Simulation summary

| Formula | System | Theory | Remark | Net N growth per cycle (300 °C) [atoms/nm²] | Net Ti growth per cycle (300 °C) [atoms/nm²] |
|---|---|---|---|---|---|
| TiN film grown by thermal ALD from successive Ti(C6H6)2, H2 and NH3 exposures, in that order, on N/Ti-terminated TiN(100) | doses: 10 Pa for 2 s then 100 Pa for 10 s then 100 Pa for 10 s, with 5 s purges | a mean-field microkinetic model on r2SCAN+rVV10//rev-vdW-DF2 (worse than guessing on published processes) | this model missed its lab check; the model lacks some of a nitride's states, so a lack of growth may be false; growth from the precursor alone may be false; the model has no sink for the precursor's carbon, so any that stays limits growth; self-limited growth | 0.49 | 0.49 |